DFT results

Compound, Space group, Case, Method, Remark, Result
AuCdGaLa, F4̄3m, -, HSE06 hybrid DFT, doubtful, avg. Fermi velocity vF 8.850 10⁵ m/s
NbS₃SeW, P3m1, -, r2SCAN+D3(BJ), -, mean atomic volume 19.3 Å³ per atom
Ag₂GeTe₄Zn, I4̄, -, DSH, -, calculated direct band gap 0.964 eV
O₄ScTa, I4̄m2, -, DFT (PBEsol), -, electron band mass 0.48 m0
HfPtSSe₃, P3m1, at 3 GPa, r2SCAN+D3(BJ), without LO-TO splitting, ω_max(Γ) 313 cm^-1
NaTaF6, Fm-3m, -, r2SCAN meta-GGA, -, mean atomic volume 18.0 Å³ per atom
AgLaSeSrTe₂, Cmcm, -, DFT (PBEsol), without LO-TO splitting, ω_max(Γ) 155 cm^-1
TiW, Amm2, -, DFT (PBEsol), -, mean atomic volume 15.7 Å³ per atom